Calculated properties

| compound | space group | functional | result | experiment |
|---|---|---|---|---|
| monoclinic Cu$_2$SiTe$_3$ | Cc, #9 | HSEsol | calculated direct band gap 1.10 eV; calculated E$_g$^SOC 0.77 eV; density 5.87 g/cm^3; signed distance to the hull of all other phases (positive above) -5 meV/atom | Cu2SiTe3 (phase not stated): density = 5.69 g/cm³ (300 K) |
| tetragonal Li$_2$FeInO$_4$ | I-4m2, #119 | r2SCAN+U | calculated direct band gap 2.81 eV; calculated E$_g$^SOC 2.77 eV | - |
| orthorhombic ZrGeTe$_3$ | Pnma, #62 | HSE06+D3 | calculated direct band gap 0.38 eV; density 6.11 g/cm^3; signed distance to the hull of all other phases (positive above) 86 meV/atom | - |
| orthorhombic Cu$_2$CdSnTe$_2$Se$_2$ | Fmm2, #42 | HSEsol | calculated direct band gap 0.51 eV; calculated E$_g$^SOC 0.39 eV; density 6.03 g/cm^3; signed distance to the hull of all other phases (positive above) 18 meV/atom | - |